DFT results

Within transition-state theory on ωB97M-V//r2SCAN+rVV10, methoxo(methyl)bis(methylcyclopentadienyl)hafnium adsorbed on a full inhibitor layer of butylphosphonic acid (bound by BuPO3H2 + OH* → PC4H10O3* + H2O; 3.4 per nm²), less one molecule per cell, on amorphous SiO2 surface with an OH density of 4.1 nm⁻² (1.45 nm² periodic slab model) (remark: not checked against measurements; a better pose may have been missed; one patch of a glass that a learned potential made; the slab has a lower form; with estimated vibrations) is found to have an Arrhenius activation energy of molecular desorption at 250 °C of 0.89 eV, a base-10 logarithm of the rate constant for desorption of the intact molecule in s⁻¹ at 150 °C of 8.1, a base-10 logarithm of the rate constant for desorption of the intact molecule in s⁻¹ at 250 °C of 10.2 and a base-10 logarithm of the rate constant for desorption of the intact molecule in s⁻¹ at 350 °C of 11.5.

MoO2Cl2 adsorbed on a full inhibitor layer of hexamethyldisilazane (bound by SiMe3(NHSiMe3) → Si2C6H18N* + ½ H2; 1.7 per nm²), less one molecule per cell, on bare TiN(100) slab (1.78 nm² periodic slab model) was studied in transition-state theory on r2SCAN+rVV10 (remark: not checked against measurements; its electronic state is in doubt; with estimated vibrations), where its Arrhenius activation energy of molecular desorption at 400 °C equals 4.95 eV, its lg(A/s⁻¹) for desorption of the undissociated molecule, T = 400 °C equals 19.1, its base-10 logarithm of the rate constant for desorption of the intact molecule in s⁻¹ at 250 °C equals -28.6, its base-10 logarithm of the rate constant for desorption of the intact molecule in s⁻¹ at 400 °C equals -17.9 and its base-10 logarithm of the rate constant for desorption of the intact molecule in s⁻¹ at 550 °C equals -11.2.

Within transition-state theory on r2SCAN+rVV10, methanesulfonic acid adsorbed on clean (110) surface of tungsten (1.13 nm² periodic slab model) (remark: a lower, reacted state exists) is found to have an Arrhenius activation energy of molecular desorption at 250 °C of 1.18 eV, a lg(A/s⁻¹) for desorption of the undissociated molecule, T = 250 °C of 17.2, a base-10 logarithm of the rate constant for desorption of the intact molecule in s⁻¹ at 150 °C of 3.2, a base-10 logarithm of the rate constant for desorption of the intact molecule in s⁻¹ at 250 °C of 5.9, a base-10 logarithm of the rate constant for desorption of the intact molecule in s⁻¹ at 350 °C of 7.7 and a base-10 logarithm of the rate constant for desorption of the intact molecule in s⁻¹ at 450 °C of 9.0.

Within transition-state theory on r2SCAN+rVV10, HfI4 adsorbed on a full inhibitor layer of aniline (bound by aniline + OH* → C6H6N* + H2O; 4.2 per nm²), less one molecule per cell, on amorphous HfO2 with 6.7 OH per nm² (1.19 nm² cell) (remark: not checked against measurements; one patch of a glass that a learned potential made; with estimated vibrations) is found to have an Arrhenius activation energy of molecular desorption at 250 °C of 0.58 eV, a lg(A/s⁻¹) for desorption of the undissociated molecule, T = 250 °C of 17.8, a base-10 logarithm of the rate constant for desorption of the intact molecule in s⁻¹ at 150 °C of 10.9, a base-10 logarithm of the rate constant for desorption of the intact molecule in s⁻¹ at 250 °C of 12.2 and a base-10 logarithm of the rate constant for desorption of the intact molecule in s⁻¹ at 350 °C of 13.1.